Task: estimate the r2SCAN on HSE06 geometries result for a pair made of silicon-site beryllium and silicon-site vanadium in 4H-silicon carbide (4H polytype, charge 0, spin 1/2, on the hexagonal site of Si and the quasi-cubic site of Si, about C1 symmetry, nucleus: Si with 4 C at 1.86 to 1.90 Å, 1.86 Å from the atom with the most spin, the 3rd highest in isotropic coupling's size of 3 such) (remark: the isotropic part lacks core polarization).
Answer: isotropic ²⁹Si hyperfine coupling a 23.2 MHz and axial ²⁹Si hyperfine coupling b (A∥ = a + 2b) 0.46 MHz

Task: estimate the DFT (r2SCAN) result for an O atom (bonded to 1 In and 2 Ga at 1.88 to 2.15 Å) in amorphous 1:2:1 indium-gallium-zinc oxide (sample 7, generated by quenching, no defect introduced) (remark: such values missed their lab check; a learned potential made the glass; the sign means little, as η is near 1).
Answer: quadrupole coupling C_Q of ¹⁷O 3.69 MHz and field-gradient asymmetry η 0.97